| Crystal | Case | Functional | Remark | Result |
|---|---|---|---|---|
| a-InGaZnO₄ (cooling rate 3 K/ps) | Ga atom (bonded to 5 O; to 4 O without the defect; 3.67 Å from the defect) at an O vacancy (charge 0; the missing O was bonded to 2 In and 1 Zn; nearest metals In at 1.8 Å, In at 1.9 Å, Zn at 2.0 Å, Ga at 3.0 Å and Zn at 3.4 Å) | r2SCAN | such values missed their lab check; a learned potential made the glass | ⁷¹Ga NMR quadrupolar coupling parameter C_Q -15.2 MHz; EFG asymmetry parameter η 0.72 |
| Ga₂O₃ in the amorphous phase | Ga atom (bonded to 5 O at 1.85 to 1.98 Å), quenched sample no. 2, free of defects | HSE06 on r2SCAN geometries | such values missed their lab check; a learned potential made the glass | ⁷¹Ga NMR quadrupolar coupling parameter C_Q -6.6 MHz |
| a-InGaZnO (In:Ga:Zn = 1:3:2) | Ga atom (bonded to 4 O at 1.84 to 1.94 Å), quenched sample no. 1, free of defects | r2SCAN with semicore states | such values missed their lab check; a learned potential made the glass | ⁷¹Ga NMR quadrupolar coupling parameter C_Q 18.1 MHz |
| amorphous Ga-Zn mixed oxide with a molar Ga-to-Zn ratio of 5:1 | Ga atom (bonded to 4 O; 2.55 Å from the defect) at interstitial H (charge -1; as H on metal; nearest metals Ga at 1.7 Å, Ga at 2.0 Å, Ga at 2.5 Å, Zn at 2.9 Å and Ga at 3.1 Å) | HSE06 on r2SCAN geometries | such values missed their lab check; a learned potential made the glass; usually not the lowest form at this charge | ⁷¹Ga NMR quadrupolar coupling parameter C_Q -14.9 MHz |
| amorphous Ga-Zn mixed oxide with a molar Ga-to-Zn ratio of 1:5 | Ga atom (bonded to 4 O; 2.66 Å from the defect) at an O vacancy (charge +2; the missing O was bonded to 1 Ga and 3 Zn; nearest metals Zn at 2.3 Å, Zn at 2.4 Å, Ga at 2.7 Å, Zn at 2.7 Å and Zn at 3.2 Å) | r2SCAN | such values missed their lab check; a learned potential made the glass | ⁷¹Ga NMR quadrupolar coupling parameter C_Q 22.3 MHz; EFG asymmetry parameter η 0.80 |
| amorphous In-Ga mixed oxide with a molar In-to-Ga ratio of 1:1 | Ga atom (bonded to 4 O; 3.32 Å from the defect) at interstitial H (charge -1; as H on metal; nearest metals Ga at 1.7 Å, In at 2.0 Å, Ga at 3.3 Å, In at 3.3 Å and In at 3.4 Å) | r2SCAN | such values missed their lab check; a learned potential made the glass; usually not the lowest form at this charge | ⁷¹Ga NMR quadrupolar coupling parameter C_Q 11.9 MHz; EFG asymmetry parameter η 0.33 |
| a-InGaZnO (In:Ga:Zn = 1:2:1) | Ga atom (bonded to 4 O; 3.77 Å from the defect) at an O vacancy (charge +2; the missing O was bonded to 2 Ga and 1 Zn; nearest metals Zn at 2.2 Å, Ga at 2.3 Å, Ga at 2.3 Å, Ga at 3.0 Å and Ga at 3.2 Å) | HSE06 on r2SCAN geometries | such values missed their lab check; a learned potential made the glass; the sign means little, as η is near 1 | ⁷¹Ga NMR quadrupolar coupling parameter C_Q 7.6 MHz |
| amorphous Ga-Zn oxide (Ga:Zn = 2:1) | Ga atom (neighbours O at 1.82, 1.84, 1.89 and 1.91 Å; nearest metal Ga at 3.24 Å; 2.31 Å from the defect) at interstitial H (charge +1; as a hydroxyl; nearest metals Ga at 2.2 Å, Ga at 2.3 Å, Ga at 2.6 Å, Ga at 2.8 Å and Ga at 3.4 Å) | HSE06 on r2SCAN geometries | such values missed their lab check; a learned potential made the glass | ⁷¹Ga NMR quadrupolar coupling parameter C_Q -20.5 MHz; EFG asymmetry parameter η 0.52 |
| a-InGaZnO (In:Ga:Zn = 2:1:1) | Ga atom (bonded to 5 O; 2.43 Å from the defect) at an O vacancy holding one H (charge +1; as H on metal; the missing O was bonded to 2 Ga and 1 Zn; nearest metals Ga at 1.9 Å, Zn at 1.9 Å, Ga at 2.4 Å, Ga at 2.4 Å and Ga at 3.4 Å) | HSE06 on r2SCAN geometries | such values missed their lab check; a learned potential made the glass; the sign means little, as η is near 1 | ⁷¹Ga NMR quadrupolar coupling parameter C_Q -10.2 MHz |
| a-InGaZnO (In:Ga:Zn = 1:4:1) | Ga atom (neighbours O at 1.79, 1.83, 1.88 and 1.90 Å; nearest metal Ga at 2.91 Å; 2.97 Å from the defect) at interstitial H (charge +1; as a hydroxyl; nearest metals Ga at 2.4 Å, Ga at 2.6 Å, In at 2.6 Å, Ga at 2.8 Å and Ga at 2.9 Å) | LAK on r2SCAN geometries | such values missed their lab check; a learned potential made the glass; includes a lasting rearrangement of the glass | ⁷¹Ga NMR quadrupolar coupling parameter C_Q 21.7 MHz; EFG asymmetry parameter η 0.29 |